Calculated properties

The (Li(Ga)–H(i)) defect complex in wurtzite GaN (space group P63mc) (charge 0, spin 1/2, about Cs symmetry, nucleus: Ga with 4 N at 1.92 to 1.94 Å, 1.94 Å from the atom with the most spin, mean of 2 alike) was studied in PBEsol on HSE06 geometries, where its quadrupole coupling eQVzz/h of ⁶⁹Ga equals 9.45 MHz and its net spin on the atom (in its Voronoi cell) equals -0.001 electrons.